{"compound": "monoclinic scandium tantalum carbide (Sc₂TaC₂)", "space_group": "C2/c, #15", "method": "MACE-MPA-0 (machine-learned potential)", "ΔH_f [eV atom⁻¹]": -0.66}
{"compound": "hexagonal Pt-Ni compound PtNi₅", "space_group": "P6̄m2, #187", "system": "+1.5% biaxial strain in the (0001) plane, other dimensions held", "method": "PBEsol", "DOS within ~0.2 eV of E_F [states/eV per atom]": 2.039, "spin polarization near the Fermi level [%]": -81.75, "largest on-site spin moment [μ_B]": 0.746, "strain energy [meV per atom]": 8.253, "average in-plane stress (σ_xx + σ_yy)/2 (tensile > 0) [GPa]": 7.425}
{"compound": "hexagonal lutetium tantalum phosphide (LuTaP₂)", "space_group": "P6₃/mmc, #194", "method": "HISS", "remark": "without LO-TO splitting", "highest-frequency Γ mode without LO–TO splitting [1/cm]": 402}
{"compound": "tetragonal Hf-Nb-Pt compound HfNb₂Pt", "space_group": "P4₂/mmc, #131", "system": "on the lattice of TiNb2Pt", "method": "rSCAN", "DOS within ~0.2 eV of E_F [states/eV per atom]": 0.604}
{"compound": "tetragonal LaP₂O₄I", "space_group": "P4/mmm, #123", "method": "PBEsol", "DOS within ~0.2 eV of E_F [states/eV per atom]": 0.220}
{"compound": "rhombohedral LuInC₃N₆", "space_group": "R3c, #161", "method": "r²SCAN+SOC", "atomic volume [Å3/atom]": 14.7}
{"compound": "cubic Al-Pt compound Al₃Pt", "space_group": "Pm3̄m, #221", "method": "HSEsol", "atomic volume [Å3/atom]": 14.7}
{"compound": "monoclinic Ti₃S₅Se", "space_group": "Cm, #8", "system": "on the lattice of Hf3S5Se", "method": "r²SCAN", "calculated minimum direct band gap [eV]": 0.543}
{"compound": "BaLa2HfO6", "space_group": "R3", "method": "MACE-MPA-0 (machine-learned potential)", "ΔH_f [eV atom⁻¹]": -3.46}
{"compound": "monoclinic RbAuSeO₂", "space_group": "C2/c, #15", "method": "DD-RSH-CAM", "calculated minimum direct band gap [eV]": 3.711}
{"compound": "rhombohedral barium lanthanum bismuth oxide (Ba₂LaBiO₆)", "space_group": "R3̄, #148", "method": "MACE-MPA-0 (machine-learned potential)", "remark": "doubtful: the cell is unstable against strain in DFT", "bulk modulus B [GPa]": 104}
{"compound": "B2 FeV", "system": "-3% biaxial strain in the (001) plane", "method": "r²SCAN", "remark": "doubtful", "mass density [g/cm³]": 7.319, "mean distance to the closest neighbouring atom [angstrom]": 2.507, "minimum distance from V to its nearest neighbors [angstrom]": 2.507, "distance from vanadium to the furthest atom in its first coordination sphere [angstrom]": 2.507, "lattice strain perpendicular to the (001) planes [%]": 1.413}
{"compound": "trigonal magnesium mercury zinc telluride (MgHg₂Zn₃Te₆)", "space_group": "P3m1, #156", "system": "-3.6% uniaxial strain along [0001], other dimensions held", "method": "PBEsol", "calculated minimum direct band gap [eV]": 0.475}
{"compound": "orthorhombic vanadium niobium nitride (V₃NbN₄)", "space_group": "Pmm2, #25", "system": "on the lattice of Ta3NbN4", "method": "HSE06", "calculated bandgap energy [eV]": 0.00}
{"compound": "cubic Co-Al compound Co₇Al", "space_group": "Fm3̄m, #225", "system": "+0.75% uniaxial strain along [001]", "method": "PET-OMat-S (machine-learned potential)", "strain energy [meV per atom]": 0.252, "axial stress under uniaxial loading (tensile positive) [GPa]": 0.915}
{"compound": "orthorhombic scandium aluminum oxide (Sc₃AlO)", "space_group": "Pmmm, #47", "method": "rev-vdW-DF2", "DOS within ~0.2 eV of E_F [states/eV per atom]": 0.601}